We ran DFT (r2SCAN) on the (110) surface of Li2CaAg (Pnna) and found that its surface energy per unit area is 0.59 J m⁻². When CuHg2InSe4 (Cm) is calculated with hybrid DFT (HSE06), the calculated Eg^dir is 0.24 eV, the calculated band gap including spin-orbit coupling is 0.19 eV, the mass per unit volume is 6.85 g/cm^3 and the decomposition energy ΔEd (compound minus competing phases) is 24 meV atom⁻¹. We ran r2SCAN+U on Mo7TiCr8F48 (R-3, no. 148) and found that its volume per atom is 12.8 A^3/atom. We ran DFT (r2SCAN) on the (11-24) surface of NiPrSb (P63/mmc, no. 194) (non-spin-polarized) and found that its surface energy per unit area is 1.01 J m⁻². When hexagonal Bi2Ge2Te5 (P-3m1) is calculated with rev-vdW-DF2, the net magnetic moment μ is 0.00 μB per atom. When the (100) surface of HgAgF4 (I4/mcm, no. 140) is calculated with DFT (r2SCAN), the valence band maximum below the vacuum level is 7.67 eV. When the (10-10) surface of Hf4SnC3 (P63/mmc) is calculated with r2SCAN+rVV10, the E_vac − EF is 3.68 eV. When W5Ta4 (I4/mmm, no. 139) is calculated with DFT (r2SCAN), the mass per unit volume is 18.15 g/cm^3, the decomposition energy ΔEd (compound minus competing phases) is 39 meV atom⁻¹, the energy of cohesion is 8.04 eV/atom and the total density of states (TDOS) at EF is 0.60 per eV per atom. We ran RPBE on the (100) surface of ZrZn11 (I41/amd) (remark: on (100), next to Zn) and found that its final-state energy EFS for CO2 dissociation (adjacent fragments, RPBE) is 0.31 eV. We ran DFT (r2SCAN) on TlPt (P63/mmc, no. 194) and found that its K0 is 107 GPa. We ran DFT (r2SCAN) on ZnZr4C2 (Cmcm, no. 63) and found that its net magnetic moment μ is 0.00 μB per atom. We ran a hydrogen-like model (on r2SCAN's band mass) on In on Cd's site in CdSiN2 (Pna21) (remark: a hydrogen-like estimate) and found that its donor ionisation energy EC − ED calculated with HSE06 is 0.04 eV and its HSE06 trap depth of the deepest defect level, relative to the nearest band edge is 0.04 eV. When the (11-1) surface of Ge4SiSe6 (Cc, no. 9) is calculated with r2SCAN+rVV10, the surface energy per unit area is 0.29 J m⁻². When the Al_{i} defect in Sn2BaS3 (P21/m, no. 11) is calculated with the study of a defect (r2SCAN+rVV10, against HSE06's band edges), the formation energy of the defect with the Fermi level at mid-gap, under growth conditions that favour it is 2.87 eV and the interstitial E_f at EF = Eg/2 (elemental chemical potential) is 0.93 eV. When MnSbS3 (C2/m, no. 12) is calculated with r2SCAN+rVV10, the calculated VBM–CBM gap is 0.29 eV. When Mn6N5 (C2/m, no. 12) is calculated with DFT (r2SCAN), the volume per atom is 9.8 A^3/atom. We ran DFT (r2SCAN) on the (105) surface of Ni3Co2 (I4/mmm, no. 139) and found that its E_vac − EF is 4.98 eV. When orthorhombic VBiO4 is calculated with HSE06, of the electrons alone, at long wavelengths, the optical anisotropy Δn is 0.079 and the RI is 2.240. Experimentally, it has a refractive index of 2.41 (pucherite, orthorhombic, at 671 nm, least principal value, lithium line). We ran DFT (r2SCAN) on the (01-13) surface of Fe7Ni2 (P-3m1) and found that its non-dissociative H2 adsorption energy with the r2SCAN functional is -0.24 eV. When InLiTeS (I212121, no. 24) is calculated with r2SCAN+rVV10, the elongation of the equilibrium morphology is 1.1, the flatness of the Wulff construction is 1.029, the percentage area of the main crystallographic form in the equilibrium habit is 24 %, the average surface energy γ_avg of the Wulff particle is 0.53 J m⁻², the energy of formation of a 5 nm nanocrystal is -0.795 eV/atom and the Wulff shape sphericity Ψ is 0.94. We ran DFT (r2SCAN) on the neutral V_{N} defect in Ti2HfN4 (Pnma, no. 62) and found that its net magnetic moment of the vacancy supercell relative to the pristine supercell is 0.00 Bohr magnetons. We ran DFT (r2SCAN) on Cu3Ce3Sb4 (I-43d, no. 220) and found that its volume per atom is 23.6 A^3/atom. We ran DFT (r2SCAN) on the (101) surface of OsTe2 (Pnnm, no. 58) and found that its surface energy per unit area is 0.91 J m⁻². We ran DFT (r2SCAN) on Nb2TaO6 (P21/c, no. 14) and found that its ΔHf is -2.81 eV/atom.